[r2SCAN] BeCdSn2P4 [I-4]: calculated band gap = 1.17 eV
[HSE06] monoclinic lanthanum nickel platinum silicide La4NiPt3Si4 [C2], under an applied pressure of 1.5 GPa: average volume per atom = 21.3 Å3/atom
[PBEsol] rhombohedral Ga5N2P3 [R3m]: lowest optical phonon frequency at Γ (imaginary shown as negative) = 57.79 cm⁻¹
[TM] tetragonal Mg-Y-Hg-Au compound Mg2Y2HgAu3 [I4mm]: average volume per atom = 20.5 Å3/atom
[PBEsol] monoclinic TiMo2CN2 [Cm] (remark: without LO-TO splitting): highest optical phonon frequency at Γ = 696 cm⁻¹
[rSCAN] tetragonal Zr2N2O [I4/mmm] (remark: doubtful): effective mass of electrons = 0.37 m₀
[r2SCAN] orthorhombic zirconium germanide ZrGe [Cmcm]: average volume per atom = 18.8 Å3/atom
[PBEsol] monoclinic Ba3Sr3P3ICl2 [Cm] (remark: doubtful): ε_∞ (isotropic average) = 5.863, isotropically averaged refractive index n(λ → ∞) = 2.421
[PBEsol+DMFT] orthorhombic Ti2VGe2Si4 [C222]: calculated band gap = 0.00 eV
[MACE-MPA-0 (machine-learned potential)] tetragonal Pd-Ni-Al compound PdNi2Al [P4/mmm]: E_form = -0.46 eV/atom
[HSE06] orthorhombic Y2Sc2As3S [Cmmm]: E_form = -1.79 eV/atom
[PET-OMat-S (machine-learned potential)] hexagonal Zr-Ru-Ga compound ZrRuGa [P-62m]: lowest optical phonon frequency at Γ (imaginary shown as negative) = 94.30 cm⁻¹